| crystal | space group | case | functional | T_c from effective-Hamiltonian MD in feram [K] | spontaneous polarization P_s at 350 K from feram [μC cm⁻²] |
|---|---|---|---|---|---|
| rhombohedral caesium germanium bromide | R3m, No. 160 | kelvin: 350 | dynamics in feram | 475 | 26.8 |